At the MACE-MPA-0 (machine-learned potential) level, Ti2NbMo5 [C2/m] shows a min. optical phonon freq. at Γ (imag. as negative) of 161.7 cm⁻¹.
At the r²SCAN level, cesium carbide (CsC$_{2}$) [I4/mmm] shows a density of states N(E) averaged over approximately E$_{F}$ ± 0.2 eV of 0.857 states/eV per atom, a Fermi-surface average of v$_{F}$ of 2.679 10⁵ m/s, a ħω_p (directional average) of 2.671 eV, a Drude plasma frequency for light polarized in the basal plane of 0.523 eV, a c-axis unscreened plasma energy of 4.567 eV and a ρ$_{0λ}$ averaged over transport directions of 22.81 10⁻¹⁶ Ω m².
At the PBEsol level, Ga$_{6}$As$_{5}$N [P31m] shows a G$_{VRH}$ of 46.13 GPa, an aggregate Young's modulus Y (VRH) of 116.1 GPa, a highest zone-center phonon frequency of the computed cell of 533.5 cm⁻¹, an enthalpy of mixing ΔH$_{mix}$ from the P63mc end members GaN and GaAs of 78.05 meV atom⁻¹, a ν$_{VRH}$ of 0.258 and a H$_{V}$ (empirical estimate) of 6.966 GPa.
According to HSE12s, Mn2RhB2 [Cmmm] (+4.5% shear strain between [010] and [001]) (remark: doubtful) has an energy difference ΔE with respect to the unstrained lattice of 8.683 meV atom⁻¹ and a shear stress component of 5.499 GPa.
According to PBEsol+D3(BJ), CaZnO2 [Pnma] has a formation energy of -2.53 eV per atom.
According to PBEsol, MgTiCu$_{4}$ intermetallic [F$\bar{4}$3m] has a min. optical phonon freq. at Γ (imag. as negative) of 99.32 cm⁻¹.
At the r²SCAN level, Si$_{5}$Ge$_{3}$ [Cm] shows a calculated energy gap of 0.59 eV.
At the PBEsol level, Fe$_{5}$SiAs [P4/mmm] (-3% (001) biaxial strain) shows a lattice strain Δd/d$_{0}$ of the (001) planes of 6.245 %.